rhombohedral ordered CuIn0.5Al0.5O2 (No. 166) was studied in PBEsol (remark: doubtful), where its mh* (harmonic average over directions) equals 2.250 m_0.

trigonal ordered Cd0.5Zn0.5Te (No. 156) (biaxially strained by -1% in the (0001) plane) was studied in PBE, where its mh* (harmonic average over directions) equals 0.179 m_0, its E_strained − E_unstrained equals 1.855 meV/atom and its half-trace of the in-plane stress tensor (compression negative) equals -0.783 GPa.

A two-dimensional (2D) nanosheet of ordered ZrS1.25Se0.75 (+1.6% in-plane biaxial strain) was studied in LDA, where its mh* (harmonic average over directions) equals 0.210 m_0.

Within LDA, VOF3 (P21/c) (+1.5% biaxial strain in the (010) plane) is found to have a mh* (harmonic average over directions) of 6.155 m_0.

tetragonal BaCa2Sn3O9 (No. 123) was studied in SCAN, where its mh* (harmonic average over directions) equals 1.440 m_0.

monoclinic Ba2Sb2O5 (No. 14) (biaxially strained by +2% in the (001) plane) was studied in r²SCAN (remark: doubtful), where its mh* (harmonic average over directions) equals 1.340 m_0.

cryolite-type Na3LuF6 (No. 14) was studied in PBEsol (remark: doubtful), where its mh* (harmonic average over directions) equals 9.041 m_0.

A sheet of PbCdBr4 was studied in WC, where its mh* (harmonic average over directions) equals 1.115 m_0.

Within PBEsol, orthorhombic TaNbO5 (No. 25) (+2% biaxial strain in (001), no Poisson relaxation) is found to have a mh* (harmonic average over directions) of 1.903 m_0.

hexagonal ordered W0.75Mo0.25Te2 (No. 187) was studied in PBE, where its mh* (harmonic average over directions) equals 0.514 m_0.

Within r2SCAN+D4, CuHFCl (R3m) (+2% biaxial strain in the (0001) plane, other dimensions held) (remark: doubtful) is found to have a mh* (harmonic average over directions) of 0.962 m_0.

Within PBE, orthorhombic ordered Mo0.75W0.25S2 (No. 44) (+1.5% [001] uniaxial strain) is found to have a mh* (harmonic average over directions) of 0.651 m_0.

A two-dimensional (2D) nanosheet of PbMnCl2I2 (+2.4% in-plane biaxial strain) was studied in revPBE, where its mh* (harmonic average over directions) equals 2.103 m_0 and its largest on-site spin moment equals 4.341 Bohr magnetons.

trigonal ordered Cd0.5Zn0.5S (No. 156) (biaxially strained by +3% in the (0001) plane) was studied in LDA, where its mh* (harmonic average over directions) equals 0.329 m_0.

Within PBEsol, NaCuTe (P4/nmm) is found to have a mh* (harmonic average over directions) of 0.215 m_0.

Within r²SCAN, tetragonal AlBN2 (No. 115) (biaxially strained by -2% in the (100) plane) (remark: doubtful) is found to have a mh* (harmonic average over directions) of 0.751 m_0.

Within LDA, ottemannite Sn2S3 is found to have a mh* (harmonic average over directions) of 0.705 m_0.

orthorhombic Rb2LiVS4 (No. 70) (with the lattice vectors of Cs2LiVS4) was studied in PBEsol, where its mh* (harmonic average over directions) equals 2.030 m_0.

orthorhombic SiPN3 (No. 38) was studied in LDA, where its mh* (harmonic average over directions) equals 0.711 m_0.

B1 CaS (biaxially strained by +0.75% in the (001) plane) was studied in PBE+D3, where its mh* (harmonic average over directions) equals 0.499 m_0, its E_strained − E_unstrained equals 1.135 meV/atom and its half-trace of the in-plane stress tensor (compression negative) equals 1.036 GPa.

rhombohedral ordered Na0.5Li0.5NbO3 (No. 146) (biaxially strained by -1% in the (0001) plane) was studied in PBE, where its mh* (harmonic average over directions) equals 2.417 m_0.

Within PBEsol, a two-dimensional (2D) nanosheet of WSTe is found to have a mh* (harmonic average over directions) of 8.442 m_0.

A sheet of InGaS2 (-0.5% uniaxial strain along a shortest lattice vector) was studied in PBE (remark: doubtful), where its mh* (harmonic average over directions) equals 3.300 m_0.

Within PBEsol, tetragonal YOCl (No. 129) (biaxially strained by +1.5% in the (001) plane) (remark: doubtful) is found to have a mh* (harmonic average over directions) of 0.921 m_0.